Computed values

* trigonal VBaTlF₆ in P3m1, trigonal: r2SCAN+U electron DOS mass mde 13 mₑ, effective conduction band density of states (300 K) 1.1e+21 cm^-3, energy of the next same-spin conduction band above the lowest conduction band 1.88 eV, energy separation to the opposite-spin conduction band minimum 1.18 eV, hole effective mass 22 mₑ, hole density-of-states effective mass 19 mₑ
* Rb4MgCl6 in R-3c: r2SCAN with spin–orbit coupling hole-band spin splitting 0.00 meV, VB spin-splitting coefficient α 0.00 eV Å, SOC-induced conduction-band spin splitting 0.00 meV, SOC-induced spin-splitting parameter α (conduction band) 0.00 eV Å
* K2VSe2S in P-1: r2SCAN with spin–orbit coupling hole-band spin splitting 0.00 meV, VB spin-splitting coefficient α 0.00 eV Å, SOC-induced conduction-band spin splitting 0.00 meV, SOC-induced spin-splitting parameter α (conduction band) 0.00 eV Å
* tetragonal GaZn₂Ir₄Zr in P4/mmm, tetragonal: r2SCAN σ_abs/V for a small spherical nanoparticle in water at λ = 400–700 nm 10 μm²/μm³, σ_abs/V for a small spherical nanoparticle in water at λ = 700–1350 nm 6.1 μm²/μm³